Calculated properties

## InAu3Cu4 (#51)
r2SCAN results
unscreened free-electron (Drude) plasma energy: 7.27 eV
minimum unscreened plasma energy over polarizations: 6.84 eV
plasmonic figure of merit −ε′/ε″ at 633 nm: 1.6
absorptance averaged over the solar spectrum in the opaque limit: 22 %
visible transmittance T_vis at a film thickness of 10 nm: 39 %
spectral width of the hyperbolic regime: 0.00 eV

## Mo2SbS2 (#11)
r2SCAN results
S 3p electron count per atom (filled states): 4.3
normalized first moment of the occupied S 3p projected density of states about EF: -4.62 eV

## ordered Sr0.5Ca0.5Mg2 (#216)
r2SCAN results
unscreened free-electron (Drude) plasma energy: 4.78 eV
lowest plasmon energy: 9.73 eV
plasmonic figure of merit −ε′/ε″ at 633 nm: 2.6
absorptance averaged over the solar spectrum in the opaque limit: 22 %
visible transmittance T_vis at a film thickness of 10 nm: 53 %
mean imaginary dielectric constant ε₂ due to interband transitions at wavelengths of 800 to 2500 nm: 36

## AlGa2IrSc3Ge2 (#38)
r2SCAN results
C44: 68.5 GPa
C55: 94.4 GPa
C66: 93.8 GPa

## RuNb5Ti2 (#55)
r2SCAN results
Fermi-level DOS projected onto Ti 3d orbitals (per eV per Ti atom): 1.49
Fermi-level DOS projected onto Nb 4d orbitals (per eV per Nb atom): 0.96
Fermi-level DOS projected onto Ru 4d orbitals (per eV per Ru atom): 0.38

## C13H19NO7 (#4)
r2SCAN+rVV10 results
main component Vzz of the EFG tensor at N: -5.39 ×10²¹ V/m²
N quadrupolar asymmetry parameter ηQ: 0.08
magnitude of e²qQ/h at the N site: 2.66 MHz
highest NQR transition frequency for N: 2.05 MHz

## Sc2NbFe9 (R-3m)
r2SCAN results
electronic density of states at the Fermi level N(EF): 0.52 per eV per atom

## C18H22NiO14 (#2)
r2SCAN+rVV10 results
m*h,a: 19 m₀

## TlRb4F5 (#79)
r2SCAN results
hole effective mass in the ab plane: 20 m₀
mh* along c: 0.72 m₀

## Cs3La2CeTe6 (C2/m)
r2SCAN+rVV10 results
formation energy per atom: -1.73 eV atom⁻¹

## SrAg4Sb2 (R-3m)
r2SCAN results
Fermi-level DOS projected onto Sr 4d orbitals (per eV per Sr atom): 0.23
Fermi-level DOS projected onto Ag 4d orbitals (per eV per Ag atom): 0.017
Fermi-level DOS projected onto Sb 5s orbitals (per eV per Sb atom): 0.006
Fermi-level DOS projected onto Sb 5p orbitals (per eV per Sb atom): 0.15

## Zn3Rh4Si (#139)
r2SCAN results
ρλ product along the least favorable axis: 12.9 ×10⁻¹⁶ Ω m²

## YCl2 (#160)
r2SCAN+rVV10 results
volume per atom: 25.4 Å³/atom

## TaMo7 (P4/mmm)
r2SCAN results
remark: metallic, and in good metals electrons carry most of the heat
Wiedemann–Franz electronic thermal conductivity at 300 K: 110 W/(m K)
K/G: 2.18
longitudinal sound velocity vL: 6.19 km/s
shear-wave speed cs: 3.30 km/s
average sound velocity: 3.69 km/s
Debye temperature TD: 437 K
κ_min: 1.1 W/(m K)

## BiCo(PO4)2 (P-3m1)
r2SCAN+U results
me*: 5.60 m₀

## Pt2Mg4Y5 (#55)
r2SCAN results
DOS at the Fermi level (SOC included): 0.88 per eV per atom
binding energy per atom relative to free atoms (SOC included): 4.01 eV atom⁻¹